When ordered ZnTe0.5Se0.5 (space group P-4m2) (+1% (100) biaxial strain, out-of-plane dimension fixed) is calculated with PET-MAD-S 1.6 (machine-learned potential), the elastic strain energy is 1.929 meV atom⁻¹ and the mean in-plane normal stress in the tension-positive convention is 1.191 GPa.

When ordered Ge0.6Si0.4 (space group R3m) (-0.8% isotropic strain within the (0001) plane) is calculated with PBE, the strain perpendicular to the (0001) plane is 0.283 %.

When Ag9 Au1 In2 (space group Cmmm) (-1.6% uniaxial strain parallel to [100]) is calculated with PET-MAD-S 1.6 (machine-learned potential), the cell volume per atom is 18 Å³/atom.

When Ba1 O1 Pb1 S1 (space group R3m) (-1% uniaxial strain parallel to [0001]) is calculated with RPBE (remark: doubtful), the directional harmonic mean hole mass ⟨1/mh*⟩⁻¹ is 0.948 m_e.

We ran r2SCAN on Cd2 Mg3 S3 Se2 (space group R3m) and found that its directional harmonic mean hole mass ⟨1/mh*⟩⁻¹ is 0.612 m_e.

When I1 Sb1 Ti1 (space group P3m1) (at a pressure of 1 GPa) is calculated with LDA, the cell volume per atom is 25 Å³/atom.

We ran LDA on O4 Ta1 V1 (space group P-42_1m) (ferromagnetic (100) planes stacked antiferromagnetically) (remark: doubtful: it includes the strain energy of another functional's geometry) and found that its energy difference E − EFM (reference initialized as FM) is 171.2 meV per V atom.

We ran SevenNet-l3i5 (machine-learned potential) on Co5 Pd3 (space group Pm) (-1% isotropic strain within the (100) plane) and found that its elastic strain energy is 2.210 meV atom⁻¹ and its mean in-plane normal stress in the tension-positive convention is -2.784 GPa.

We ran PBE+U on Bi2 Fe1 O6 Sc1 (space group R3) (-1% isotropic strain within the (0001) plane) and found that its maximum atom-resolved spin moment is 4.231 μB.

When C1 I4 Zn4 (space group I4/mmm) is calculated with PET-MAD-S 1.6 (machine-learned potential), the cell volume per atom is 23 Å³/atom.

We ran PBE on Al2 Bi1 O6 Ru1 (space group R3) and found that its ρ_calc is 7.050 g/cm^3, its average distance from each atom to its closest neighbor is 1.953 Å, its unit-cell parameter a is 5.251 Å, its unit-cell parameter c is 13.61 Å and its Al-site bond distance averaged over the first neighbor shell is 1.928 Å.

When Hf1 S1 Se1 (space group P3m1) is calculated with LDA (remark: doubtful: the gap is so narrow that the bands may be inverted), the electron effective mass m* is 0.47 m_e.

When V2S2SeTe (space group P3m1) (on the lattice of Mo2S2SeTe) is calculated with PBE+D3(BJ), the magnetization M is 0.3 μ_B/atom.

We ran PBE on Mo1 Nb1 O8 V2 (space group Cmmm) (+2% isotropic strain within the (100) plane) and found that its magnetization M is 0.4 μ_B/atom.

When Cr1 Mo1 Na1 S4 (space group P2/m) is calculated with PET-OMat-S (machine-learned potential), the formation enthalpy is -0.7 eV/atom.

We ran SevenNet-l3i5 (machine-learned potential) on a sheet of In3Ga5Se8 (-1% biaxial strain in its plane) and found that its elastic strain energy is 1.608 meV atom⁻¹ and its average in-plane stress σ2D (+ tensile, − compressive) is -0.788 N/m.